DFT results

With LAK on r2SCAN geometries, we obtain for an O atom (bonded to 2 In and 1 Zn; 2.90 Å from the defect) at an O vacancy holding one H (charge -1; as H on metal; the missing O was bonded to 3 In; nearest metals In at 1.7 Å, In at 1.8 Å, In at 2.2 Å, Zn at 3.1 Å and In at 3.2 Å) in amorphous InGaZnO₄ (remark: such values missed their lab check; a learned potential made the glass; it may ionize in a larger cell; metals trap two of the electrons, and in HSE06 such forms are almost never as stable as charge +1) a ¹⁷O QCC (C_Q) of 3.30 MHz.
Calculations on an O atom (bonded to 2 Ga and 1 Zn at 1.82 to 2.03 Å) in amorphous Ga-Zn mixed oxide with a molar Ga-to-Zn ratio of 2:1 (quenched structure 7, no defects) with DFT (r2SCAN) (remark: such values missed their lab check; a learned potential made the glass) yield a ¹⁷O QCC (C_Q) of 5.39 MHz and a quadrupolar asymmetry parameter ηQ of 0.26.
Calculations on an O atom (neighbours Ga at 1.89 Å (which has 6 O), In at 2.23 Å (6 O), In at 2.26 Å (6 O), In at 2.28 Å (4 O); 3.51 Å from the defect) at an O vacancy (charge 0; the missing O was bonded to 2 In and 2 Ga; nearest metals In at 1.7 Å, Ga at 1.7 Å, In at 2.1 Å, Ga at 2.9 Å and Ga at 3.6 Å) in amorphous In-Ga mixed oxide with a molar In-to-Ga ratio of 2:1 with LAK on r2SCAN geometries (remark: such values missed their lab check; a learned potential made the glass; includes a lasting rearrangement of the glass; the sign means little, as η is near 1) yield a ¹⁷O QCC (C_Q) of -1.80 MHz and a quadrupolar asymmetry parameter ηQ of 0.92.
Calculations on an O atom (bonded to 1 In, 1 Ga and 1 Zn at 1.84 to 2.03 Å) in amorphous indium gallium zinc oxide with an atomic ratio of In:Ga:Zn = 4:1:1 (quenched structure 6, no defects) with DFT (r2SCAN) (remark: such values missed their lab check; a learned potential made the glass) yield a ¹⁷O QCC (C_Q) of 4.26 MHz and a quadrupolar asymmetry parameter ηQ of 0.62.
With DFT (r2SCAN), we obtain for an O atom (bonded to 2 In and 2 Zn at 1.94 to 2.40 Å) in amorphous indium gallium zinc oxide with an atomic ratio of In:Ga:Zn = 3:1:1 (quenched structure 8, no defects) (remark: such values missed their lab check; a learned potential made the glass) a ¹⁷O QCC (C_Q) of 2.96 MHz and a quadrupolar asymmetry parameter ηQ of 0.10.
Calculations on an O atom (bonded to 1 In, 1 Ga and 1 Zn; 3.82 Å from the defect) at an O vacancy holding one H (charge +1; as H on metal; the missing O was bonded to 1 In and 2 Zn; nearest metals Zn at 1.9 Å, In at 1.9 Å, Zn at 1.9 Å, Ga at 3.5 Å and Ga at 3.7 Å) in amorphous indium gallium zinc oxide with an atomic ratio of In:Ga:Zn = 1:2:1 with HSE06 on r2SCAN geometries (remark: such values missed their lab check; a learned potential made the glass; includes a lasting rearrangement of the glass) yield a ¹⁷O QCC (C_Q) of 5.31 MHz.
With DFT (r2SCAN), we obtain for an O atom (bonded to 3 In and 1 Ga; 3.61 Å from the defect) at interstitial H (charge -1; as a hydroxyl; nearest metals In at 2.5 Å, In at 2.6 Å, Zn at 2.6 Å, Zn at 2.7 Å and Zn at 2.7 Å) in amorphous indium gallium zinc oxide with an atomic ratio of In:Ga:Zn = 3:1:2 (remark: such values missed their lab check; a learned potential made the glass; metals trap two of the electrons, and in HSE06 such forms are almost never as stable as charge +1; includes a lasting rearrangement of the glass) a ¹⁷O QCC (C_Q) of -2.10 MHz and a quadrupolar asymmetry parameter ηQ of 0.86.
Calculations on an O atom (bonded to 1 In and 2 Ga; 2.56 Å from the defect) at interstitial H (charge -1; as H on metal; nearest metals Ga at 1.7 Å, In at 1.8 Å, Ga at 2.3 Å, In at 2.8 Å and Ga at 3.6 Å) in amorphous In-Ga mixed oxide with a molar In-to-Ga ratio of 1:5 with DFT (r2SCAN) (remark: such values missed their lab check; a learned potential made the glass; usually not the lowest form at this charge) yield a ¹⁷O QCC (C_Q) of 5.92 MHz and a quadrupolar asymmetry parameter ηQ of 0.51.
Calculations on an O atom (bonded to 4 Zn; 3.41 Å from the defect) at interstitial H (charge +1; as a hydroxyl; nearest metals Zn at 2.4 Å, Zn at 2.4 Å, Zn at 2.5 Å, Zn at 2.6 Å and Zn at 2.8 Å) in amorphous Ga-Zn mixed oxide with a molar Ga-to-Zn ratio of 1:5 with DFT (r2SCAN) (remark: such values missed their lab check; a learned potential made the glass; includes a lasting rearrangement of the glass; the sign means little, as η is near 1) yield a ¹⁷O QCC (C_Q) of -2.05 MHz and a quadrupolar asymmetry parameter ηQ of 0.99.
Calculations on an O atom (bonded to 2 In and 1 Ga; 3.14 Å from the defect) at an O vacancy holding one H (charge +1; as H on metal; the missing O was bonded to 1 In, 2 Ga and 1 Zn; nearest metals Ga at 1.8 Å, In at 2.0 Å, Ga at 2.6 Å, Zn at 3.1 Å and Ga at 3.2 Å) in amorphous indium gallium zinc oxide with an atomic ratio of In:Ga:Zn = 3:2:1 with LAK on r2SCAN geometries (remark: such values missed their lab check; a learned potential made the glass) yield a ¹⁷O QCC (C_Q) of 4.08 MHz.
Calculations on an O atom (bonded to 1 Ga and 2 Zn; 3.67 Å from the defect) at an O vacancy (charge 0; the missing O was bonded to 4 Zn; nearest metals Zn at 1.8 Å, Zn at 1.8 Å, Zn at 1.9 Å, Zn at 3.0 Å and Ga at 3.3 Å) in amorphous Ga-Zn mixed oxide with a molar Ga-to-Zn ratio of 1:1 with HSE06 on r2SCAN geometries (remark: such values missed their lab check; a learned potential made the glass) yield a ¹⁷O QCC (C_Q) of 5.23 MHz.
With LAK on r2SCAN geometries, we obtain for an O atom (bonded to 1 In and 3 Ga; 3.65 Å from the defect) at interstitial H (charge -1; as H on metal; nearest metals Ga at 1.5 Å, Ga at 1.9 Å, Ga at 2.8 Å, In at 3.0 Å and Ga at 3.1 Å) in amorphous In-Ga mixed oxide with a molar In-to-Ga ratio of 1:2 (remark: such values missed their lab check; a learned potential made the glass; usually not the lowest form at this charge) a ¹⁷O QCC (C_Q) of -2.36 MHz.
With HSE06 on r2SCAN geometries, we obtain for an O atom (bonded to 2 Ga and 1 Zn; 3.66 Å from the defect) at an O vacancy with one H 2.3 Å away (charge -1; as H on metal; the missing O was bonded to 1 Ga and 3 Zn; the metals nearest to the vacant site are Ga at 1.5 Å, Zn at 1.7 Å, Zn at 1.7 Å, Zn at 2.6 Å and In at 3.4 Å) in amorphous indium gallium zinc oxide with an atomic ratio of In:Ga:Zn = 1:3:6 (remark: such values missed their lab check; a learned potential made the glass; metals trap two of the electrons, and in HSE06 such forms are almost never as stable as charge +1) a ¹⁷O QCC (C_Q) of 4.71 MHz.
Calculations on an O atom (bonded to 4 Zn; 2.95 Å from the defect) at an O vacancy holding one H (charge +1; as H on metal; the missing O was bonded to 1 In and 3 Zn; nearest metals Zn at 1.7 Å, Zn at 2.2 Å, In at 2.2 Å, Zn at 2.5 Å and Zn at 3.2 Å) in amorphous In-Zn mixed oxide with a molar In-to-Zn ratio of 1:3 with LAK on r2SCAN geometries (remark: such values missed their lab check; a learned potential made the glass) yield a ¹⁷O QCC (C_Q) of 1.25 MHz.
Calculations on an O atom (bonded to 4 In; 3.18 Å from the defect) at interstitial H (charge +1; as a hydroxyl; nearest metals In at 2.6 Å, In at 2.6 Å, In at 2.6 Å, In at 2.7 Å and In at 2.8 Å) in amorphous In₂O₃ with LAK on r2SCAN geometries (remark: such values missed their lab check; a learned potential made the glass) yield a ¹⁷O QCC (C_Q) of 1.20 MHz.
With LAK on r2SCAN geometries, we obtain for an O atom (bonded to 2 In and 1 Ga; 3.66 Å from the defect) at interstitial H (charge -1; as a hydroxyl; nearest metals Ga at 2.3 Å, In at 2.7 Å, In at 2.8 Å, In at 2.9 Å and In at 3.1 Å) in amorphous In-Ga oxide (In:Ga = 3:1) (remark: such values missed their lab check; a learned potential made the glass; metals trap two of the electrons, and in HSE06 such forms are almost never as stable as charge +1; includes a lasting rearrangement of the glass) a ¹⁷O QCC (C_Q) of 4.99 MHz.